Computed values

Crystal	Symmetry	Case	Method	Strain energy [meV atom⁻¹]	Average in-plane normal stress (+ tensile, − compressive) [GPa]
K4WO5	I4	+1% biaxial strain in the (110) plane	PET-OMat-S (machine-learned potential)	0.074	0.110